Task: estimate the LDA result for cubic Mn2FeAs in F-43m (biaxial ε_∥ = +3%, (110) plane).
Answer: DOS within ~0.2 eV of E_F 0.792 states/eV per atom, mean Fermi velocity ⟨v_F⟩ 1.667 10⁵ m/s, spin polarisation in the vicinity of the Fermi level 91.46 %, highest spin magnetic moment among all atomic sites 2.453 μB, magnetocrystalline anisotropy K per atom (K > 0 for an easy axis) 0.011 meV/atom and volumetric magnetocrystalline anisotropy K_mc (positive for easy axis, negative for easy plane) 0.158 MJ/m³

Task: estimate the SOGGA11 result for orthorhombic Ti2NiPt in Pmm2 (2 GPa).
Answer: DOS within ~0.2 eV of E_F 1.127 states/eV per atom and mean Fermi velocity ⟨v_F⟩ 2.612 10⁵ m/s

Q: What does r²SCAN give for tetragonal Ag2CuAlSe4 in I-4?
A: The DOS within ~0.2 eV of E_F is 0.765 states/eV per atom.

Q: What does PBEsol give for orthorhombic Mg2Ni2Al in Immm (shear strain of +4.5% between the [001] and [100] directions)?
A: The DOS within ~0.2 eV of E_F is 0.441 states/eV per atom, the strain energy is 4.602 meV/atom and the σ_shear is 2.160 GPa.